DFT results

monoclinic InCuGa2O4 (space group C2/m, #12), neutral vacancy on the Cu sublattice, 32-atom cell, from the pure elements by GGA-PBEsol -> ΔE_f 0.27 eV
triclinic ordered ReS0.5Se1.5 (space group P-1, #2), two-dimensional crystal, 1 layer by optB88-vdW -> ionisation energy 5.45 eV
monoclinic CsRbO2Cl (space group Cm, #8), (0 1 0) surface plane, 9.7 Å film by r²SCAN -> work function φ 4.10 eV
rhombohedral Fe3Co2Ga3 (space group R3m, #160), neutral Co-on-Ga antisite (site 3 of 3), 48-atom cell by r²SCAN -> largest local spin magnetic moment μ_spin 2.929 μB
orthorhombic Ti3TaMo8 (space group Immm, #71), Pb on the Mo site (next to 9 Mo, 2 Ta and 3 Ti), 1 in 24 by PET-OMat-S (machine-learned potential) -> substitution energy 2.17 eV
YHf2N3, slab model of the (11-20) surface, about 10 Å thick (on the ordered crystal's own axes), with La for the outermost Y by r²SCAN -> density of states within about 0.2 eV of the Fermi energy 0.364 states/eV per atom
monoclinic Ta2NiGe (space group P21/m, #11), (0 0 1) surface plane, 13.1 Å film by r²SCAN -> density of states within about 0.2 eV of the Fermi energy 0.680 states/eV per atom
monoclinic Y2HfO5 (space group C2/c, #15), Ta on the Hf site, 1 in 4 by r²SCAN -> computed largest energy gap near the Fermi level 3.975 eV, computed HOMO-LUMO gap 0.784 eV